| crystal | space group | case | method | remark | result |
|---|---|---|---|---|---|
| hexagonal SrMgGa₄ intermetallic | P6/mmm, no. 191 | - | r2SCAN | - | DOS within ~0.2 eV of EF 0.410 states/eV per atom; isotropically averaged Drude plasma energy 6.858 eV; in-plane Drude plasma frequency 7.599 eV; c-axis Drude plasma frequency 5.059 eV; bulk resistivity × MFP, directional mean 10.36 10⁻¹⁶ Ω m²; (ρλ)_ab 8.751 10⁻¹⁶ Ω m² |
| tetragonal NiAgIn₄ intermetallic | P4/mmm, no. 123 | - | PBEsol | - | DOS within ~0.2 eV of EF 0.376 states/eV per atom |
| LaMoNAs | P4/nmm | on the lattice of LaRuNAs | BEEF-vdW | - | DOS within ~0.2 eV of EF 0.623 states/eV per atom |
| BaPd2Al3 | P6/mmm | - | HSE06 | - | DOS within ~0.2 eV of EF 0.572 states/eV per atom |
| hexagonal lanthanum nickel copper silicide LaNiCuSi | P6̄m2, no. 187 | - | r2SCAN | - | DOS within ~0.2 eV of EF 0.714 states/eV per atom |
| monoclinic Ga₄PN₂Sb | Pm, no. 6 | - | PBEsol | doubtful: it relaxed to a cell whose proportions differ from the given one's by over 8% | DOS within ~0.2 eV of EF 0.159 states/eV per atom; Hill-averaged shear modulus GH 48.86 GPa; E_VRH 125.8 GPa; Poisson's ratio (Hill) 0.287; longitudinal wave speed cL in a polycrystal 5.292 km s⁻¹; isotropic aggregate VS 2.893 km s⁻¹ |
| tetragonal MoPt₂Ag intermetallic | P4/mmm, no. 123 | - | HSE06 | - | DOS within ~0.2 eV of EF 0.389 states/eV per atom; Fermi velocity averaged over the Fermi surface 6.651 10⁵ m/s; Hill-averaged shear modulus GH 91.60 GPa; E_VRH 238.8 GPa; stiffness matrix element C11 379.6 GPa; stiffness matrix element C12 94.76 GPa |
| trigonal TbY₂AuZn₂ intermetallic | P3̄m1, no. 164 | - | r2SCAN | - | DOS within ~0.2 eV of EF 1.246 states/eV per atom; spin polarization near the Fermi level -45.91 %; largest local spin magnetic moment μ_spin 5.819 μ_B |
| tetragonal MgNi₂Al intermetallic | P4/mmm, no. 123 | - | HSE06 | - | DOS within ~0.2 eV of EF 0.347 states/eV per atom; Fermi velocity averaged over the Fermi surface 6.091 10⁵ m/s; Hill-averaged shear modulus GH 55.28 GPa; E_VRH 143.8 GPa; stiffness matrix element C11 174.5 GPa; stiffness matrix element C12 89.29 GPa |
| cubic WPtCuZn intermetallic | F4̄3m, no. 216 | - | LDA | - | DOS within ~0.2 eV of EF 0.837 states/eV per atom; Fermi velocity averaged over the Fermi surface 3.160 10⁵ m/s |
| SrPtAgGe2 | I-4m2 | - | r2SCAN | - | DOS within ~0.2 eV of EF 0.460 states/eV per atom; Hill-averaged shear modulus GH 34.56 GPa; E_VRH 91.21 GPa; stiffness matrix element C11 143.2 GPa; stiffness matrix element C12 39.95 GPa; stiffness matrix element C13 66.39 GPa |
| cubic nickel disilicide | Fm3̄m, no. 225 | - | vdW-DF2 | - | DOS within ~0.2 eV of EF 0.328 states/eV per atom; Fermi velocity averaged over the Fermi surface 7.421 10⁵ m/s |